Simulation summary

formula; system; method; remark; total spin moment ms of the cell [μ_B]; largest single-site spin moment (m_max) [μ_B]
chalcopyrite lithium indium telluride; Sn-for-In substitution (SnIn), 1 in every 8 substituted; DFT-r2SCAN; doubtful: the moment doesn't fit the electron count, so bands are partly filled on this k-mesh; 0.817; 0.111